HSE06 predicts that a slab cut parallel to the (100) plane of Tl2HSBr (film thickness ~12 Å, plane indexed on the ordered lattice, In replacing the outermost Tl atoms) has an electron affinity χ of 2.84 eV. r2SCAN+rVV10+SOC gives a sheet of TiPtSe4 [C2/m] (2 layers) an electron affinity χ of 4.91 eV. r2SCAN predicts that the tetragonal ScCuOS (100) surface [P4/nmm, no. 129] (3.6 Å slab) has an electron affinity χ of 3.12 eV. HSE06 predicts that the orthorhombic Rb2TeSe2 (110) surface [Cmc21, no. 36] (6.3 Å slab) has an electron affinity χ of 1.82 eV. PBEsol gives the (100) surface of AgSbS2 [Pnma] (12.3 Å film) an electron affinity χ of 4.92 eV. PBEsol gives the orthorhombic BaCaCdPAs (100) surface [Cmc21, no. 36] (8.7 Å slab) an electron affinity χ of 2.95 eV. MS2 predicts that a sheet of AsSeCl [P21/m] (1 layer) has an electron affinity χ of 4.75 eV. HISS gives a nanosheet of Ag2CdP2S6 an electron affinity χ of 3.44 eV. HSE06 predicts that the orthorhombic CsPb2Cl5 (100) surface [Immm, no. 71] (4.3 Å slab) has an electron affinity χ of 2.22 eV. optB86b-vdW+U+SOC gives the monoclinic Na2UO3 (010) surface [C2/m, no. 12] (5.1 Å slab) an electron affinity χ of 2.69 eV. mTASK predicts that the trigonal ordered Cs0.5Na2.5Bi (11-20) surface [P3m1, no. 156] (10.9 Å slab) has an electron affinity χ of 1.06 eV. HSEsol+SOC gives the (010) surface of LaBiO2Se [P21/m] (8.1 Å film) an electron affinity χ of 2.12 eV. r2SCAN+D3(BJ) predicts that a nanosheet of rhombohedral InSbSeTe2 [R-3m, no. 166] (1-layer-thick film) (remark: doubtful) has an electron affinity χ of 4.86 eV. PBEsol gives the hexagonal ordered Ba0.5Sr0.5O (11-20) surface [P-6m2, no. 187] (9.1 Å slab) an electron affinity χ of 1.14 eV. PBEsol predicts that the cubic K2YO6I (110) surface [Fm-3m, no. 225] (5.8 Å slab) has an electron affinity χ of 3.57 eV. SOGGA predicts that the wolframite-type GaTaO4 (010) surface (5.6 Å slab) (remark: doubtful: the cells may differ in a second way, such as a distortion that only some of them made, so their differences needn't come from the stated change) has an electron affinity χ of 3.73 eV. HSE06 predicts that the orthorhombic PbSnSe2 (001) surface [Cmmm, no. 65] (15.1 Å slab) has an electron affinity χ of 3.58 eV. PBEsol gives the (101) surface of BaGd2PdO5 [P4/mbm] (8.7 Å film) an electron affinity χ of 3.35 eV. TASK predicts that the hexagonal NaSrBi (10-10) surface [P-62m, no. 189] (14.4 Å slab) has an electron affinity χ of 1.03 eV. BEEF-vdW gives the monoclinic CdHgZnS3 (100) surface [P21, no. 4] (18.1 Å slab) an electron affinity χ of 4.80 eV. LAK predicts that the (010) surface of GaNbO4 [Pnc2] (9.3 Å film) has an electron affinity χ of 5.22 eV. LDA gives the monoclinic SrTa2O6 (010) surface [C2/m, no. 12] (7.7 Å slab) an electron affinity χ of 3.02 eV. r2SCAN predicts that the monoclinic Cu2Ge3O8 (100) surface [C2/m, no. 12] (9.6 Å slab) (remark: not the ground state) has an electron affinity χ of 5.95 eV. WC predicts that the (110) surface of LiMgN [F-43m] (5.3 Å film) has an electron affinity χ of 2.97 eV. r2SCAN predicts that the monoclinic In2Ga2BAs5 (010) surface [Cm, no. 8] (7.9 Å slab) has an electron affinity χ of 4.05 eV. PBEsol predicts that the rhombohedral KO3Br (11-20) surface [R3m, no. 160] (8.9 Å slab) has an electron affinity χ of 2.59 eV. HSE06 gives the (11-20) surface of wurtzite MnTe [P63mc] (4.4 Å film) (remark: not the ground state; doubtful: this k-mesh is coarse for a metal) an electron affinity χ of 3.05 eV. LDA+U predicts that a (100) film of Pb2SnS3 (about 8 Å thick ({110} on the underlying cubic axes), with Cd for the outermost Pb) has an electron affinity χ of 4.48 eV. HSE06 gives the tetragonal BeHgS2 (110) surface [I-42d, no. 122] (3.8 Å slab) an electron affinity χ of 3.51 eV. LDA gives a nanosheet of Mo2SSe2Te (remark: doubtful) an electron affinity χ of 3.83 eV. LDA gives the (100) surface of rutile GeO2 [P42/mnm] (11.1 Å film) an electron affinity χ of 6.53 eV. rev-vdW-DF2 gives the (100) surface of CsCdInP2 [C2/m] (6.8 Å film) an electron affinity χ of 2.84 eV.